Calculated properties

r2SCAN predicts that Ta₂Nb₃B₆ [Cmmm] has an ε_2^inter(0.5 eV) of 66, an ε_2^inter(0.75 eV) of 47, an ε_2^inter(1 eV) of 33, an ε_2^inter(1.25 eV) of 28, an ε_2^inter(1.5 eV) of 25 and an ε_2^inter(2 eV) of 19.

r2SCAN gives Pd9Au2Sb [P4/mmm] a volume-normalised absorption cross-section of a small spherical particle in water over 400–700 nm of 18 μm²/μm³ and a volume-normalised absorption cross-section of a small spherical particle in water over 700–1350 nm of 3.8 μm²/μm³.

r2SCAN gives Ta₂Co₅AlB₂ [P4/mbm] a Ta 5d contribution to N(E_F) in states per eV per Ta atom of 0.76, a Co 3d contribution to N(E_F) in states per eV per Co atom of 0.47, an Al 3p contribution to N(E_F) in states per eV per Al atom of 0.12 and a B 2p contribution to N(E_F) in states per eV per B atom of 0.19.

r2SCAN predicts that Y₃Mg₂C [Cmmm] has a stiffness matrix element C44 of 13.4 GPa, a stiffness matrix element C55 of 38.1 GPa and a stiffness matrix element C66 of 41.4 GPa.

r2SCAN predicts that Ca2Ir3AlSi4 [P-4m2] has an ε_2^inter(0.5 eV) of 93, an ε_2^inter(0.75 eV) of 46, an ε_2^inter(1 eV) of 33, an ε_2^inter(1.25 eV) of 30, an ε_2^inter(1.5 eV) of 20 and an ε_2^inter(2 eV) of 12.

r2SCAN gives K₂LiAlH₆ [R3̄m] an electron occupation of the 3p subshell per potassium atom of 6.0, an occupied K 3p band centre relative to the VBM of -13.11 eV, an electron occupation of the 3p subshell per aluminum atom of 2.2, an occupied Al 3p band centre relative to the VBM of -2.90 eV, an electron occupation of the 1s subshell per hydrogen atom of 1.4 and an occupied H 1s band centre relative to the VBM of -2.19 eV.

HSE06 predicts that Lu₂Ta₂O₇Cl₂ [C2/m] has a calculated band-gap energy of 4.5 eV.

r2SCAN+rVV10 predicts that C16H28N2O10PtS4 [P-1] has an electron occupation of the 2p subshell per nitrogen atom of 3.3, an occupied N 2p band centre relative to the VBM of -7.67 eV, an electron occupation of the 1s subshell per hydrogen atom of 0.6, an occupied H 1s band centre relative to the VBM of -6.16 eV, an electron occupation of the 5d subshell per platinum atom of 8.7 and an occupied Pt 5d band centre relative to the VBM of -2.13 eV.